First-principles data

Calculations on Ge1 N8 Si4 Zr1 [F-43m, cubic] with PET-OMAD-S (machine-learned potential) yield a bulk elastic modulus of 262 GPa.

Calculations on ordered CdTe<sub>0.5</sub>S<sub>0.5</sub> [P-4m2, tetragonal] with RPBE yield a bulk elastic modulus of 39 GPa.

With PBEsol+D3(BJ), we obtain for Bi1 O6 Sb1 Sr1 [P312, trigonal] a bulk elastic modulus of 88 GPa.

With PBE, we obtain for Al1 Cu3 In2 O6 [C2/m, monoclinic] a bulk elastic modulus of 134 GPa.